DFT results

r2SCAN gives the Σ29 (520)[001] symmetric tilt grain boundary in bcc Ta a min. Ta-Ta interatomic distance, d$_{min}$ of 2.59 Å.

r2SCAN predicts that Ta at the (20-21)[1-210] symmetric tilt grain boundary in hcp Ru (substituting for Ru, 4.18 solute atoms per nm²) has a min. Ta-Ta interatomic distance, d$_{min}$ of 2.70 Å, a minimum Ta-Ru distance of 2.72 Å, a net atomic charge of the Ta solute from Bader analysis of 1.13 e and an expansion normal to the boundary relative to the clean boundary of 0.09 Å.